Within PET-OMAD-S (machine-learned potential), trigonal Cu3Se2Te in P3m1 is found to have a formation energy of -0.06 eV/atom.